{"compound": "zinc-blende cadmium sulfide", "system": "zirconium at the cadmium position, each chemical potential set to the energy per atom of the pure element", "method": "rev-vdW-DF2 with HSE06 band edges", "remark": "not checked against measurements", "formation energy for EF in the middle of the band gap [eV]": -2.04, "equilibrium charge state for a mid-gap Fermi level [e]": 2}
{"compound": "cyclo[C(CH2CH3)CH2CH2CH2CH] adsorbed on Al/Ir-terminated IrAl(110)", "method": "rev-vdW-DF2", "remark": "this method missed its lab check on binding energies", "G_ads (harmonic), 10 Pa, 200 °C [eV]": 0.15, "G_ads (harmonic), 10 Pa, 300 °C [eV]": 0.44, "G_ads (harmonic), 10 Pa, 400 °C [eV]": 0.72}
{"compound": "first transition state in the aqueous cleavage of the Si-N bond of Si(OH)-NH at a corner of the cage Si4(NH)6, whose other corners bear H (a cluster model of silicon nitride) by HF", "system": "3 further explicit waters, etchant at 1 mol/L, associative path; at this point: Si-F forms", "method": "ωB97M-V/SMD//B3LYP-D4", "Wiberg bond index of the Si–N bond to the leaving group": 0.53, "intrinsic atomic orbital (IAO) charge on the Si center [e]": 1.78, "q_IAO(leaving N) [e]": -0.95, "Wiberg bond index of the forming Si–F bond": 0.13}
{"compound": "Co_3 cluster on NH2/H-terminated Si(100)-(2×1) (one NH2 and one H per dimer, all NH2 on the same side of the dimer row)", "system": "lowest-energy structure found, surface reactions included", "method": "r2SCAN+rVV10", "remark": "may include a change of the surface itself; an atom lies within the surface; it reacts with the surface, and a lower structure may well be missing", "shortest Co-Co internuclear distance in the cluster [Å]": 2.67, "distance to the nearest surface N atom [Å]": 2.08, "cluster charge by Bader (QTAIM) partitioning [e]": -0.61, "net Hirshfeld spin moment of the cluster [Bohr magnetons]": 2.8, "E_adh (vs. isolated cluster at its as-adsorbed geometry, positive if bound) [eV]": 8.54}
{"compound": "silver", "space_group": "Fm-3m", "system": "substitutional argon impurity", "method": "r2SCAN + defect scattering theory", "dρ_0/dc (c → 0) [μΩ cm per at.%]": 5.33}
{"compound": "amorphous SiO2 with 4.1 OH per nm²", "system": "etch step (*O)SiF3 + MeOH(g) → *OH + SiF3(OCH3)(g) (MeOH breaking the last Si-O back bond; once the site has reacted with 2 HF), at the Si that starts bonded to F at 1.56, F at 1.57, F at 1.57 and O at 1.60 Å, whose 1.60 Å bond breaks, 1.45 nm² cell", "method": "transition-state theory on RPBE//r2SCAN+rVV10", "remark": "r2SCAN+rVV10 missed its lab check on barriers; one patch of a glass that a learned potential made; one site of one small amorphous model; the surface is metastable, as it has a lower form", "log10 of the elementary-step rate per free surface site in s⁻¹ from the gas at p = 1 Torr and T = 25 °C": -16.4, "log10 of the elementary-step rate per free surface site in s⁻¹ from the gas at p = 1 Torr and T = 250 °C": -8.9, "log10 of the elementary-step rate per free surface site in s⁻¹ from the gas at p = 1 Torr and T = 600 °C": -4.8}
{"compound": "Al2O3(0001) (α phase, clean surface)", "system": "O atom (bonded to H and C; donating an H bond to O) of intact adsorbed hexafluoroacetylacetone (enol), adsorbate coverage of 0.73 per nm²", "method": "PBEsol ΔSCF on r2SCAN+rVV10 geometries", "remark": "its lab check passed, but had no case like this; at best metastable, as a reacted form is lower; a bond of the surface opens", "O 1s XPS binding energy referred to the vacuum level of the surface before adsorption and calibrated to a single measured peak [eV]": 538.69, "ΔBE(O 1s) vs. the substrate peak [eV]": 3.22}
{"compound": "intermediate in the aqueous cleavage of the Ge-Ge bond of GeH2(GeH3)-GeH3 (a cluster model of germanium) by water (helped by F⁻)", "system": "3 further explicit waters, etchant at 1 mol/L, direct path with no adduct; at this point: with the bond broken and a new group on the center", "method": "ωB97M-V/SMD//B3LYP-D4", "intrinsic atomic orbital (IAO) charge on the Ge center [e]": 0.69, "q_IAO(leaving Ge) [e]": -0.40, "Ge-O Wiberg bond order (new bond)": 0.72}
{"compound": "gaseous SiClBrI2", "system": "name: bromochlorodiiodosilane", "method": "binary-encounter-Bethe (BEB) theory on Hartree-Fock orbitals with an ωB97M-V threshold", "remark": "not checked against measurements", "total electron-impact ionization cross section at 10 eV [Å²]": 0.0630, "total electron-impact ionization cross section at 12 eV [Å²]": 1.07, "total electron-impact ionization cross section at 15 eV [Å²]": 4.12, "total electron-impact ionization cross section at 20 eV [Å²]": 9.19, "total electron-impact ionization cross section at 30 eV [Å²]": 15.1, "total electron-impact ionization cross section at 50 eV [Å²]": 18.9}
{"compound": "low-density amorphous InGaZnO4 (5.24 g/cm³)", "system": "O atom (neighbours Ga at 1.80 Å (which has 4 O), Zn at 1.95 Å (4 O), Ga at 1.95 Å (5 O)), pristine structure from quench run 2", "method": "LAK ΔSCF on r2SCAN geometries", "remark": "not checked against measurements; a learned potential made the glass", "O 1s core-level binding energy shift relative to the O average in the defect-free film [eV]": 0.23}
{"compound": "*Al(CH3)2Cl2 + *Rh(CO)2 → *Rh(CH3)(CO)2 + *Al(CH3)Cl2 on the mixed Al/Rh-terminated RhAl(110) surface", "method": "optB88-vdW//rev-vdW-DF2", "remark": "this method puts whole depositions too far uphill", "reaction energy for separately adsorbed reactants and products [eV]": -0.03}
{"compound": "In-Ga-Zn oxide (amorphous, 10:1:1 metal atomic ratio)", "system": "O atom (neighbours In at 2.16 Å (which has 5 O), In at 2.17 Å (4 O), In at 2.20 Å (5 O), In at 2.28 Å (6 O); 2.92 Å from the defect) at an O vacancy (charge +1; the missing O was bonded to 3 In; nearest metals In at 2.0 Å, In at 2.2 Å, In at 2.3 Å, In at 3.1 Å and In at 3.6 Å)", "method": "LAK on r2SCAN geometries", "remark": "a learned potential made the glass; it may ionize in a larger cell; this form is never the stable one in HSE06", "spin-up minus spin-down s-electron count in the atomic PAW sphere [electrons]": 0.007, "p-orbital spin population in the atom's PAW sphere [electrons]": 0.048}
{"compound": "Mo(CO)5* on a-TiO2 (4.1 OH/nm², formed via Mo(CO)6 → Mo(CO)5* + CO)", "system": "reaction Mo(CO)5* + H2 → Mo(CO)5(H2) (which leaves the surface), 1.46 nm² supercell", "method": "HSE06-D3(BJ)//r2SCAN+rVV10", "remark": "not checked against measurements; one patch of a glass that a learned potential made", "activation barrier from the adsorbed state [eV]": 0.73, "transition-state level, with the zero of energy at the separated reactants [eV]": 0.63, "reaction energy to the adsorbed products, relative to the separated reactants [eV]": 0.09, "overall reaction energy, separated reactants to separated products [eV]": 0.95, "ΔE_des (gaseous product) [eV]": 0.85}
{"compound": "orthorhombic Hf0.5Zr0.5O2 capacitor with W(001) electrodes and 6.0 excess oxygen atoms per nm²", "system": "model's 7 W atoms bonded to seven W and two O in the electrode in a stack", "method": "PBEsol on r2SCAN geometries", "remark": "atoms' shifts narrowly missed their lab check; one small model of the interface; the stack has a lower, rebuilt form", "average initial-state W 4f core-electron binding energy shift (ΔCEBE) from the mean line in the electrode interior [eV]": 0.57, "minimum initial-state W 4f binding energy minus the mean value inside the electrode [eV]": 0.23, "maximum initial-state W 4f core-level shift relative to the mean line inside the electrode [eV]": 0.79}
{"compound": "elementary step BH2OC(CH3)(CHC(CH3)(O))(ads) → acac(ads) + BH2(ads) on the Ru(10-15) surface", "system": "acac: acetylacetonate", "method": "harmonic transition-state theory on r2SCAN+rVV10//rev-vdW-DF2", "remark": "the same calculation in rev-vdW-DF2 missed its lab check on barriers", "log₁₀ of the forward rate constant kf (s⁻¹) at 200 °C": 7.1, "log₁₀ of the forward rate constant kf (s⁻¹) at 300 °C": 8.3, "log₁₀ of the forward rate constant kf (s⁻¹) at 400 °C": 9.2, "common logarithm of the rate constant of the back reaction in s⁻¹ per site, at 300 °C and unit coverages": 3.9, "log₁₀ of the surface reaction probability per collision from the gas phase at 300 °C": 0.0}
{"compound": "clean Si-Co-Si trilayer-terminated CoSi2(111)", "system": "N atom (bonded to 2 C and Si, and to Si of the surface) of intact adsorbed SiMe3(NMe2), adsorbate coverage of 0.91 per nm²", "method": "r2SCAN+rVV10", "length of the N–C bond [Å]": 1.49, "length of the N–Si bond [Å]": 1.86, "adsorbate–surface N–Si bond length [Å]": 2.07, "perpendicular height above the outermost heavy atom of the adsorbate-free substrate [Å]": 2.3}